Calculated properties

[r2SCAN] CsI5Rb4 (No. 51): calculated band gap = 4.12 eV
[HSE06] CsTeO3 (R3m): calculated band gap = 0.76 eV
[DD-r²SCANH] BF3O3Sc2 (No. 155): calculated band gap = 9.19 eV
[r²SCANh] CaYbHf2O6 (Pmn21): calculated band gap = 1.59 eV
[r2SCAN] IrLi4O5 (No. 87): calculated band gap = 0.62 eV
[HSE06] B2CNNa (No. 59): calculated band gap = 1.67 eV
[r²SCANh] AcKTe2 (No. 225): calculated band gap = 1.70 eV
[r2SCAN] LaNiP2Pd (No. 119), spin-unpolarized: calculated band gap = 0.00 eV